CaNi3CuAg (space group Amm2) | BEEF-vdW (remark: doubtful: it includes the strain energy of another functional's geometry) | E_mix (ref. CaNi3Cu2 and CaNi3Ag2, both P6/mmm): 16.32 meV/atom
Ta3Mo3C4 (110) (space group P4mm), 8.8 Å thin film | SG4 | electronic density of states near the Fermi level (within about 0.2 eV): 0.490 states/eV per atom
La4Pt3Zn (space group Pmm2), Cd substituting for Zn, 1 in 4 | r2SCAN+SOC | electronic density of states near the Fermi level (within about 0.4 eV): 0.752 states/eV per atom
Ba4Bi2O (space group P21/m), neutral missing Ba atom (site 2 of 3), 28-atom host supercell, chemical potentials taken from the elemental phases | PBEsol+D3 (remark: doubtful: it includes the strain energy of another functional's geometry) | energy of formation: 3.94 eV
Ir3Cu2 (0001) (space group R-3m), 10.7 Å thin film | r2SCAN+SOC | calculated bandgap energy: 0.00 eV
PtGaGe (space group F-43m), (110) surface, 10.5 Å film | MACE-MPA-0 (machine-learned potential) | surface energy: 0.84 J m⁻²
Cu2PS4 (space group I-42m) | GGA-PBEsol | bulk modulus B: 47 GPa
In2AlPSbAs (space group Pm) | PET-OMAD-S (machine-learned potential) | cell volume per atom: 27.3 A^3/atom
Al3P2As (space group Cmc21), Pb substituting for Al (site 2 of 3), 1 out of 36 | vdW-DF3-opt1 (remark: doubtful: it includes the strain energy of another functional's geometry) | ΔE_sub: 2.44 eV
Zr3Fe2Au (space group P4/mmm), (101) surface, 11.8 Å film | HSE (remark: doubtful: it includes the strain energy of another functional's geometry) | surface energy: 2.13 J m⁻²
ordered In0.5Ga0.25Al0.25As (space group I-42m), Si substituting for Ga, 1 out of 5 | TM (remark: doubtful: it includes the strain energy of another functional's geometry) | ΔE_sub: 1.26 eV
Hf6In2S (space group Fm-3m), Zn substituting for In, 1 out of 8 | GGA-PBEsol | ΔE_sub: 0.97 eV
ordered VSe0.75S1.25 (space group Cm) | rVV10 | net magnetic moment μ: 0.21 μ_B/atom
Au2InSn, thin (100)-oriented layer, thickness ≈ 8 Å, indexed as {11-20} in the underlying hexagonal cell, Sb substituted for the outermost In | r²SCAN | electronic density of states near the Fermi level (within about 0.2 eV): 0.413 states/eV per atom
KTlCl4 (001) (space group I41/a), 15.1 Å thin film | HSE | calculated bandgap energy: 3.98 eV
Y5NiAu4 (101) (space group P4/mmm), 10.3 Å thin film | GGA-PBEsol | electronic density of states near the Fermi level (within about 0.2 eV): 0.740 states/eV per atom
NiAs-type TiSe (space group P63/mmc), Pt substituting for Ti, 1 in 18 | r2SCAN+SOC (remark: doubtful: it includes the strain energy of another functional's geometry) | ΔE_sub: 2.59 eV
CoPt7 (space group Fm-3m) | SCAN | calculated bandgap energy: 0.00 eV
CaUO4 (space group R-3m) | r²SCAN | cell volume per atom: 12.7 A^3/atom
Y3ScTe8 (space group C2) | PET-MAD-S 1.6 (machine-learned potential) | cell volume per atom: 30.2 A^3/atom
Fe3Al2Si3 (space group P-1), Sb substituting for Si (6-fold site), 1 out of 12 | AM05 | calculated energy separation between the highest filled and lowest empty states: 0.000 eV
Ga4NPAs2 (space group I-42m), (100) surface, 13.3 Å film | HSE | electron affinity (EA): 4.31 eV
Rh7Al3 (space group C2/m) | r²SCAN | electronic density of states near the Fermi level (within about 0.2 eV): 0.683 states/eV per atom
RhCo2 (001) (space group P4/nmm), 10.4 Å thin film | HSE | WF: 4.50 eV
Mg2Pd3Zn (space group P4/mmm) | HSE | calculated bandgap energy: 0.00 eV
Hf4CN3 (10-10) (space group P-3m1), 5.5 Å thin film | r²SCAN | average nearest-neighbour interatomic distance: 2.185 Å | vertical distance between the film's topmost and bottommost nuclei: 4.170 Å | shortest nearest-neighbor distance: 2.155 Å
Cu2SiS3 (010) (space group Imm2), 10.8 Å thin film | r²SCAN | electron affinity (EA): 4.20 eV
NaCl-type plutonium monophosphide, As substituting for P, 1 out of 16 | GGA-PBEsol | a-axis length: 5.586 Å | ⟨dNN⟩ (dopant site, 6-fold coordination): 2.833 Å | volume change per atom: 0.695 %
CaInCl3 (space group Cmcm), Pb substituting for In, 1 out of 6 | optPBE-vdW | net spin magnetization integrated over the cell: 1 μ_B | maximum local spin moment: 0.273 μ_B
YSc4In3N8 (space group Cm), P substituting for N (site 7 of 8), 1 in 16 | optB88-vdW | calculated widest band gap in the vicinity of the Fermi level: 1.004 eV | calculated energy separation between the highest filled and lowest empty states: 1.004 eV
Mg3Au2Ag2 (space group R-3m), (0001) surface, 13.4 Å film | r²SCAN (remark: doubtful) | electronic density of states near the Fermi level (within about 0.2 eV): 0.268 states/eV per atom
HfNb2Mo3N6 (space group P312) | HSE | electronic density of states near the Fermi level (within about 0.4 eV): 0.308 states/eV per atom